DFT results

Calculations on monoclinic KScAu2Al2 (space group Cm) with DFT-PBE yield a mass per unit volume of 6.549 g/cc, a ⟨d_NN⟩ of 2.698 angstrom, a cell length a of 10.57 angstrom, a unit-cell parameter b of 4.627 angstrom, a cell length c of 7.512 angstrom and a conventional unit-cell parameter β of 132.7 °.
When CdTe (F-43m) is measured, the density is 5.86 g/cm³ (300 K) and a = 6.46 Å (diamond-like). Calculations on zincblende CdTe (space group F-43m) with DFT-PBE yield a mass per unit volume of 5.497 g/cc, a ⟨d_NN⟩ of 2.866 angstrom, a cell length a of 6.619 angstrom and an avg. NN distance at the Te site (4 neighbors) of 2.866 angstrom.
With DFT-PBEsol, we obtain for orthorhombic Ti3Nb3Ga2 (space group Pmm2) a mass per unit volume of 7.184 g/cc, a ⟨d_NN⟩ of 2.583 angstrom, a cell length a of 5.045 angstrom, a unit-cell parameter b of 5.111 angstrom, a cell length c of 5.036 angstrom and an avg. NN distance at the Ti site (14 neighbors) of 2.941 angstrom.
Experiment gives IrSi (Pnma) a density of 13.1 g/cm³. With DFT-PBEsol, we obtain for cubic IrSi (space group F-43m) a mass per unit volume of 9.810 g/cc, a ⟨d_NN⟩ of 2.296 angstrom, a cell length a of 5.303 angstrom and a shortest interatomic distance involving Ir of 2.296 angstrom.
With DFT-PBE, we obtain for orthorhombic KScZr2O6 (space group Amm2) a mass per unit volume of 4.172 g/cc, a ⟨d_NN⟩ of 2.100 angstrom, a cell length a of 8.265 angstrom, a unit-cell parameter b of 5.750 angstrom, a cell length c of 6.071 angstrom and an avg. NN distance at the Zr site (4 neighbors) of 2.052 angstrom.
With PBE+D3(BJ), we obtain for monoclinic SnBeS2 (space group Cm) a mass per unit volume of 4.047 g/cc, a ⟨d_NN⟩ of 2.198 angstrom, a cell length a of 10.35 angstrom, a unit-cell parameter b of 3.576 angstrom, a cell length c of 4.524 angstrom and a conventional unit-cell parameter β of 110.0 °.
Calculations on trigonal ZrPtSSe3 (space group P3m1) with PBE+D3(BJ) yield a mass per unit volume of 7.038 g/cc, a ⟨d_NN⟩ of 2.558 angstrom, a cell length a of 3.704 angstrom, a cell length c of 11.02 angstrom and an avg. NN distance at the Zr site (6 neighbors) of 2.630 angstrom.
When NiAs2 (Pnnm) is measured, the density is 7.091 g/cm³ (rammelsbergite, X-ray density) and a = 4.79 Å (oP6, on the paper's own axes). Calculations on rammelsbergite (NiAs2) (space group Pnnm) with DFT-PBE yield a mass per unit volume of 6.910 g/cc, a ⟨d_NN⟩ of 2.366 angstrom, a cell length a of 4.794 angstrom, a unit-cell parameter b of 5.831 angstrom, a cell length c of 3.585 angstrom and an avg. NN distance at the Ni site (6 neighbors) of 2.393 angstrom.